DFT results

| crystal | space group | theory | formation energy [eV per atom] | experiment |
|---|---|---|---|---|
| orthorhombic Ga2HfO5 | Cmcm | r²SCAN | -2.64 | - |
| hexagonal IrZn15 | P-6m2 | r²SCAN | -0.08 | - |
| Ni2C6P2O9 | P-43m | r2SCAN+rVV10 | -0.94 | - |
| rock-salt BaO | Fm-3m | HSEsol | -2.64 | formation enthalpy = -556.6 kJ/mol (rock-salt, 298 K) |